First-principles data

When an extra Sr atom in amorphous sp²-bonded BN (charge state 0, averaged over the lowest-energy site in each cell) is calculated with r2SCAN (remark: the glass is a bond-switching model; charge or spin leaves the guest in some cells), the Bader charge of Sr is 1.64 e and the net spin moment is 0.0 μB. We ran r2SCAN on Ti-site Pt (Pt_Ti) in antiferrodistortive SrTiO₃ (charge 0, atom: Sr with 12 O at 2.65 to 2.88 Å and 1 Pt at 3.38 Å, 3.4 Å from the defect) and found that its Bader charge of Sr (ground state) is 1.63 e and its change in the Bader charge of Sr (from the perfect crystal) is 0.00 e. We ran r²SCAN+rVV10 on Sr single atom on a free-standing 1H-WS₂ monolayer with a single O-for-S substitution in the top S layer (adsorption site on approach from below) and found that its Bader charge of Sr is 1.07 e and its shortest Sr-S distance is 2.95 Å.